crystal; space group; case; theory; tuned share of exact exchange at short range [%]; spread of the Wannier function that it's tuned on [Å²]
HgBeTe2; I-42d; -; an optimally tuned hybrid (PBE-based); 30.2; 4.20
Ga2SiSe; I-42d; -; an optimally tuned hybrid (PBE-based); 23.8; 2.47
Mg3MoN4; Pmn21; -; an optimally tuned hybrid (PBE-based); 18.1; 1.67
CuAu2VTe4; P-42m; -; an optimally tuned hybrid (PBE-based); 7.9; 3.33
PbSb2O6-type SrSb2O6; P-31m; -; an optimally tuned hybrid (PBE-based); 26.9; 0.92
LaAgZnAs2; P3m1; -; an optimally tuned hybrid (PBE-based); 20.5; 4.12
KLi2As; Pmmn; -; an optimally tuned hybrid (PBE-based); 34.9; 3.32
NaCuO2; C2/m; permittivity: HSE06; an optimally tuned hybrid (PBE-based, from HSE06's permittivity); 19.4; 0.88
Ba2PtH6; Cmce; -; an optimally tuned hybrid (PBE-based); 26.4; 2.74
Ruddlesden-Popper Sr2TiO4; I4/mmm; -; an optimally tuned hybrid (PBE-based); 23.2; 1.35